First-principles data

1. Li2ClBr [I-42d, tetragonal]: GGA-PBEsol mean electronic dielectric constant ε∞ 2.704, orientationally averaged refractive index in the long-wavelength limit 1.644, optical anisotropy Δn (ne − no) 0.002
2. Ag3CuSr2Te4 [C222, orthorhombic]: GGA-PBEsol (remark: doubtful) mean electronic dielectric constant ε∞ 12.26, orientationally averaged refractive index in the long-wavelength limit 3.502
3. Cs2BaMgI2Br4 [I4/mmm]: SG4 mean electronic dielectric constant ε∞ 3.189, orientationally averaged refractive index in the long-wavelength limit 1.786, optical anisotropy Δn (ne − no) 0.038
4. VCuMgO4 [Cmcm, orthorhombic]: r²SCAN mean electronic dielectric constant ε∞ 5.436, orientationally averaged refractive index in the long-wavelength limit 2.332
5. CaAg2GeS4 [I222]: r2SCAN+D3(BJ) (remark: doubtful) mean electronic dielectric constant ε∞ 6.492, orientationally averaged refractive index in the long-wavelength limit 2.548
6. zinc selenide, at 2 GPa: r2SCAN+D3(BJ) mean electronic dielectric constant ε∞ 6.370, orientationally averaged refractive index in the long-wavelength limit 2.524, optical anisotropy Δn (ne − no) 0.000 [experiment: ZnSe (F-43m) at ambient pressure: electronic permittivity 5.7, refractive index 2.41 (mid-infrared)]
7. B2CO [I-42d, tetragonal], at 2.5 GPa: AM05 mean electronic dielectric constant ε∞ 5.115, orientationally averaged refractive index in the long-wavelength limit 2.262, optical anisotropy Δn (ne − no) 0.014
8. Mg2ZnO3 [Immm]: r²SCAN mean electronic dielectric constant ε∞ 3.508, orientationally averaged refractive index in the long-wavelength limit 1.873
9. LaTiTaO6 [P-31c]: r²SCAN mean electronic dielectric constant ε∞ 4.544, orientationally averaged refractive index in the long-wavelength limit 2.132, optical anisotropy Δn (ne − no) -0.209
10. Cs2SeI4 [I4/mmm, tetragonal], -2.4% biaxial strain in the (001) plane: SOGGA mean electronic dielectric constant ε∞ 3.993, orientationally averaged refractive index in the long-wavelength limit 1.998
11. Rb2PdH2 [I4/mmm]: EV93 mean electronic dielectric constant ε∞ 4.464, orientationally averaged refractive index in the long-wavelength limit 2.113
12. SnZr3O8 [I-42m, tetragonal]: GGA-PBEsol mean electronic dielectric constant ε∞ 5.465, orientationally averaged refractive index in the long-wavelength limit 2.338, optical anisotropy Δn (ne − no) -0.111